First-principles data

Compound & Symmetry & System & Method & Remark & Result & measured \\
\hline
B20 CoSi & P213 & -1% biaxial strain in the (001) plane & DFT-PBE & - & volumetric mass density 6.731 g/cc; mean nearest-neighbour (NN) spacing 2.308 angstrom; shortest bond length from Co to its first coordination sphere 2.308 angstrom; longest Co–neighbour distance in the first coordination sphere 2.730 angstrom; relative change in the (001) interplanar spacing 0.824 % & unstrained CoSi (P213): density 6.56 g/cm³ (300 K) \\
ScInN2 & P4/mmm & -1.5% uniaxial strain along [001] & PET-OMat-S+D3(BJ) (machine-learned potential) & without LO-TO splitting & top zone-centre optical mode 553 cm^-1 & - \\
KNaZn2F6 & Fm-3m & +3% uniaxial strain along [001] & LAK & doubtful & direction-averaged hole mass mh (harmonic mean) 1.149 mₑ & - \\
tetragonal ZrSiO & P4/nmm & - & MACE-MPA-0 (machine-learned potential) & - & c44 107.7 GPa; Hill-averaged Poisson ratio 0.277; longitudinal sound velocity vl (polycrystalline) 8.013 km s⁻¹; shear sound speed (polycrystalline) 4.453 km s⁻¹; elastic Debye temperature θD 622.5 K & - \\
InSc3O6 & Cm & - & DFT-PBE & - & volume 12.6 Å^3/atom & - \\
beta-pyrochlore Os2CsO6 & - & under biaxial strain of +3% in the (001) plane & PET-OMAD-S (machine-learned potential) & - & ΔE vs. the undeformed cell 19.50 meV atom⁻¹; half-trace of the in-plane stress tensor (compression negative) 6.861 GPa & - \\
monoclinic ordered Sc0.5In0.25Al0.25N & Cm & under 10 GPa pressure & PBEsol0 & - & calculated direct gap Eg,dir 3.346 eV & - \\
tetragonal ordered Si0.75Sn0.25 & P-4m2 & - & DFT-PBE & - & volume 23.9 Å^3/atom & - \\
tetragonal ordered Zn2Sn0.5Si0.5O4 & I-4 & - & rigid-ion Morse (force field) & - & wavenumber of the lowest-lying optical phonon at the Brillouin zone centre (negative if imaginary) 95.31 cm^-1 & - \\
beta-cupric pyrophosphate & - & under 6 GPa pressure & DFT-PBE & - & net magnetization 0.00 μ_B/atom & - \\
hexagonal Fe6LuGe3Si3 & P-6m2 & ferromagnetic order & AM05 & doubtful: it includes the strain energy of another functional's geometry & formation energy per atom -0.51 eV/atom & - \\
PtCu3Al8 & C222 & - & RPBE & doubtful: it includes the strain energy of another functional's geometry & formation energy per atom -0.24 eV/atom & - \\
monoclinic ordered Sn0.75Ge0.25O & Cm & - & DFT (LDA) & - & formation energy per atom -1.22 eV/atom & - \\
BaVS3 & P63/mmc & - & hybrid DFT (HSE06) & - & net magnetization 0.20 μ_B/atom & - \\
carbon (C) & - & freestanding sheet, -1.2% in-plane biaxial strain & GFN1-xTB (tight binding) & - & wavenumber of the lowest-lying optical phonon at the Brillouin zone centre (negative if imaginary) 750.8 cm^-1 & - \\
alpha-quartz silicon(IV) oxide & P3_221 & under biaxial strain of +1% in the (0001) plane & HSE06@PBE & - & calculated VBM–CBM gap 7.62 eV & unstrained SiO2 (quartz, P3121): band gap 9.0 eV (approximate) \\
tetragonal PbZnO2 & P4mm & uniaxial [110] strain of +0.8% & vdW-DF-cx & doubtful: it relaxed to a cell whose proportions differ from the given one's by over 8% & volume 15.0 Å^3/atom & - \\
rhombohedral MoSTe & R3m & - & DFT (LDA) & - & volume 20.3 Å^3/atom & - \\
rhombohedral ordered Ge0.2Si0.8 & R3m & uniaxial [11-20] strain of +3% & DFT-PBE & doubtful: the gap is so narrow that the bands may be inverted & direction-averaged hole mass mh (harmonic mean) 0.184 mₑ & - \\
cubic WHfEuKO6 & F-43m & under 1.5 GPa pressure & DFT-PBEsol & doubtful & density of states within about 0.2 eV of the Fermi energy 0.301 states/eV per atom; near-EF spin polarization 30.56 % & - \\
WVS4 & - & sheet, +1.6% biaxial strain in its plane & SevenNet-0 (machine-learned potential) & without LO-TO splitting & top zone-centre optical mode 386 cm^-1 & - \\
Hf3Zr2C5 & C2/m & -1.6% uniaxial strain along [001] & WC & - & density of states within about 0.2 eV of the Fermi energy 0.143 states/eV per atom & - \\
Ru2CoNi & P3m1 & - & MACE-MPA-0 (machine-learned potential) & - & K0 229 GPa & - \\
orthorhombic NiAsTe & Immm & - & PET-OMat-S (machine-learned potential) & doubtful: it relaxed to a cell whose proportions differ from the given one's by over 8% & wavenumber of the lowest-lying optical phonon at the Brillouin zone centre (negative if imaginary) -99.25 cm^-1 & - \\